Computed values

## 4H-SiC in P6<sub>3</sub>mc, complex formed by a C vacancy and a N dopant on a C site, on a hexagonal C lattice site and a quasi-cubic C lattice site, respectively, total spin moment 1 μB in the 0 charge state and 0 μB in the -1 charge state
DD-r2SCAN results
remark: such barriers missed their lab check, and real ones can be far lower
height of the crossing point above the initial-state minimum in the configuration coordinate diagram, electron capture at q = 0: 0.24 eV
non-radiative electron-capture barrier by Marcus theory, starting from charge state 0: 0.24 eV
E<sub>b</sub> (Marcus), hole capture, q = -1: 1.44 eV

## beta-Si3N4 in P63/m, C on Si's site next to C on Si's site, net spin 1 μB at charge +1 and 0 μB at charge 0, in a metastable form at charge 0
DFT (r2SCAN) results
remark: the pair isn't bound at some charges; from an extrapolated curve; such barriers missed their lab check, and real ones can be far lower
hole capture barrier E<sub>b</sub> (classical, CCD, initial charge state q = 0): 0.00 eV
E<sub>b</sub> (Marcus), hole capture, q = 0: 0.01 eV

## monoclinic HfO<sub>2</sub>, complex formed by interstitial H and a Si dopant on a Hf site, total spin moment of 0 μB in the +1 charge state and 1 μB in the 0 charge state
DD-r2SCAN results
remark: one charge is never the lowest (negative U); one vibration describes it poorly; from an extrapolated curve; such barriers missed their lab check, and real ones can be far lower
height of the crossing point above the initial-state minimum in the configuration coordinate diagram, electron capture at q = +1: 0.18 eV
non-radiative electron-capture barrier by Marcus theory, starting from charge state +1: 0.13 eV

## hexagonal La<sub>2</sub>O<sub>3</sub>, N dopant on an O site, total spin moment of 2 μB in the +3 charge state and 1 μB in the +2 charge state
DFT (r2SCAN) results
remark: one charge is never the lowest (negative U); from an extrapolated curve; such barriers missed their lab check, and real ones can be far lower
height of the crossing point above the initial-state minimum in the configuration coordinate diagram, electron capture at q = +3: 1.17 eV

## bixbyite In2O3 in Ia-3, As on O's site, net spin 0 μB at charge +5 and 1 μB at charge +4, in a metastable form at charge +5
hybrid DFT (HSE06) results
remark: it has rearranged away from the named sites; one charge is never the lowest (negative U); an unsure charge correction; one vibration describes it poorly; from an extrapolated curve; such barriers missed their lab check, and real ones can be far lower
height of the crossing point above the initial-state minimum in the configuration coordinate diagram, electron capture at q = +5: 0.35 eV
non-radiative electron-capture barrier by Marcus theory, starting from charge state +5: 0.09 eV

## GaN, complex formed by a B dopant on a Ga site and an As dopant on a N site, total spin moment of 1 μB in the +1 charge state and 0 μB in the 0 charge state
hybrid DFT (HSE06) results
remark: such barriers missed their lab check, and real ones can be far lower
height of the crossing point above the initial-state minimum in the configuration coordinate diagram, electron capture at q = +1: 1.13 eV
non-radiative electron-capture barrier by Marcus theory, starting from charge state +1: 1.53 eV
E<sub>b</sub> (Marcus), hole capture, q = 0: 0.00 eV

## monoclinic ZrO<sub>2</sub>, Cl dopant on an O site, 3-fold Zr-coordinated O site, mean distance 2.09 Å, total magnetic moment 1 μB for q = 0 and 0 μB for q = -1
hybrid DFT (HSE06) results
remark: such barriers missed their lab check, and real ones can be far lower
height of the crossing point above the initial-state minimum in the configuration coordinate diagram, electron capture at q = 0: 0.06 eV
non-radiative electron-capture barrier by Marcus theory, starting from charge state 0: 0.07 eV

## Si, complex formed by substitutional In and substitutional Ge, total spin moment of 1 μB in the 0 charge state and 0 μB in the -1 charge state
hybrid DFT (HSE06) results
remark: the carrier changes its orbital on the way; from an extrapolated curve; such barriers missed their lab check, and real ones can be far lower
height of the crossing point above the initial-state minimum in the configuration coordinate diagram, electron capture at q = 0: 0.94 eV
non-radiative electron-capture barrier by Marcus theory, starting from charge state 0: 1.44 eV
hole capture barrier E<sub>b</sub> (classical, CCD, initial charge state q = -1): 0.01 eV
E<sub>b</sub> (Marcus), hole capture, q = -1: 0.00 eV